hexagonal Al6NiZn2 (P-62m, no. 189) was studied in HISS, where its volume equals 15.1 Å³/atom. LiZn2AlSe4 (I-42m) was studied in PBEsol (remark: without LO-TO splitting), where its top optical phonon equals 370 cm-1.